* I4Li2Mg (Cmmm): PET-MAD-S 1.6+D3(BJ) (machine-learned potential) (remark: without LO-TO splitting) highest zone-center phonon 301 cm-1
* Co2Ni3Si10 (Immm): MACE-MPA-0 (machine-learned potential) (remark: without LO-TO splitting) highest zone-center phonon 360 cm-1
* CdI2-type HfSe2: DFT (LDA) (remark: without LO-TO splitting) highest zone-center phonon 221 cm-1
* KNaNb2O6 (Cm): DFT-PBEsol (remark: without LO-TO splitting) highest zone-center phonon 880 cm-1
* Pb2MgZnTe4 (Pmmm): SevenNet-0 (machine-learned potential) (remark: without LO-TO splitting) highest zone-center phonon 154 cm-1
* beta-Mn2V2O7 (C2/m), -2.4% biaxial strain in the (001) plane: DFT (r2SCAN) (remark: without LO-TO splitting) highest zone-center phonon 811 cm-1
* Al5GaNi6 (Cmmm): SevenNet-0 (machine-learned potential) (remark: without LO-TO splitting) highest zone-center phonon 320 cm-1
* Cs2HKO8Te2 (C2/m): r²SCAN+D3(BJ)-ATM (remark: without LO-TO splitting) highest zone-center phonon 1566 cm-1
* Cd6PbSe6SnTe2 (Pm): MACE-MPA-0 (machine-learned potential) (remark: without LO-TO splitting) highest zone-center phonon 145 cm-1
* AlGaIn2Sb4 (Amm2), -0.5% biaxial strain in the (001) plane: DFT-PBEsol (remark: without LO-TO splitting) highest zone-center phonon 300 cm-1
* Al2LaLi3 (P6/mmm): DFT-PBEsol (remark: without LO-TO splitting) highest zone-center phonon 459 cm-1
* CsKPb2Tl2 (P4mm): PET-MAD-S 1.6 (machine-learned potential) (remark: without LO-TO splitting) highest zone-center phonon 99 cm-1